Calculated properties

cubic Ir3Ru (Pm-3m, #221) | PBE | density: 19.66 g/cm³ | mean distance to the nearest neighbour: 2.725 Å | lattice constant a: 3.854 Å | mean distance from Ir to its 12 nearest neighbours: 2.725 Å | mean distance from Ru to its 12 nearest neighbours: 2.725 Å
cubic CSi7 (P-43m, #215) | PBEsol | density: 2.512 g/cm³ | mean distance to the nearest neighbour: 2.124 Å | lattice constant a: 5.167 Å | mean distance from Si to its 4 nearest neighbours: 2.280 Å | mean distance from C to its 4 nearest neighbours: 2.004 Å